Computed values

Formula, Case, Theory, Remark, ΔBE(C 1s) vs. C bonded to 3 H and 1 Si in Me3SiNMe2(g) [eV], "Initial-state component of the C 1s chemical shift with respect to C with one Si and 3 H neighbours in N,N-dimethyltrimethylsilylamine vapour [eV]", C 1s final-state shift relative to C bonded to 3 H and Si in gas-phase DMATMS [eV]
"trimethylsilylated α-cristobalite SiO₂(101) (2.4 OSiMe3/nm², 2.4 OH/nm²)", "C atom (in C3H9Si; bonded to 3 H and Si; one of 3 alike) of the adsorbed product of the step O-H* + SiMe3(NMe2) → O-SiMe3* + HNMe2, θ = 0.61 nm⁻²", r2SCAN ΔSCF on r2SCAN+rVV10 geometries, not checked against measurements; one of several forms of this termination; the product may have lower forms, -0.88, -0.11, -0.77